We ran r²SCAN+U on Mn4OF6(201) [#137] (terminated by 3 F over O, 3 F and 4 Mn, from the bulk band edges) and found that its valence band maximum below the vacuum level is 5.73 eV.

We ran r²SCAN+rVV10 on C (carbon) [#194] and found that its area-normalized exfoliation energy is 22.4 meV Å⁻², its per-atom exfoliation energy is 58 meV per atom, its monolayer work function is 4.26 eV, its geometric thickness of one layer (without vdW radii) is 0 Å and its relaxation strain of the exfoliated layer is 0.0 %.

We ran DD-RSH-CAM on Li on Mg's site in MgHg2S3 [Imm2] and found that its ε(+/-) − Ev is 0.76 eV and its Ec − ε(+/-) is 1.20 eV.

We ran r²SCAN on the (210) surface of BiMnSnO6 [P42nm] (ending in 4 O over O, BiMnSnO (out of BiMnSnO2) and 3 O, from the bulk band edges) and found that its CBM depth below vacuum is 6.29 eV.